First-principles data

Cs₄BiTaCl₁₂ [R-3m, No. 166], -1% isotropic strain within the (0001) plane by PET-MAD-S 1.6+D3(BJ) (machine-learned potential) => V/N 31.0 A^3/atom
Mg₅Zn₂O₇ [I4/mmm, No. 139], uniaxial strain ε = -2.4% along [001] by SevenNet-l3i5 (machine-learned potential) => strain energy 3.657 meV atom⁻¹, longitudinal stress in uniaxial tension (+) or compression (−) -5.163 GPa